Crystal; Symmetry; Theory; Remark; Highest zone-center phonon [cm⁻¹]
orthorhombic ReNi2Zn; Pmmm, orthorhombic; PET-OMat-S (machine-learned potential); without LO-TO splitting; 254